Computed values

Crystal	Symmetry	System	Theory	Result
ScGaN2	R-3m, rhombohedral	-	r2SCAN	mass per unit volume 5.668 g/cm³; ⟨d_NN⟩ 2.175 Å; unit-cell parameter a 3.105 Å; unit-cell edge length c 30.03 Å; Ga-site bond length averaged over the 6 nearest neighbours 2.155 Å
SnH4	Pban, orthorhombic	-	PBE+D3(BJ)	calculated minimum direct band gap 4.989 eV
MgCdSn2Se4	Cmmm, orthorhombic	+0.8% uniaxial strain parallel to [001]	PBE	cell volume per atom 25 Å^3/atom
Ni2Ge	P63/mmc	on the lattice of Pd2Ge	PBE	⟨d_NN⟩ 2.612 Å; avg. 1NN shell distance (Ni site) 2.802 Å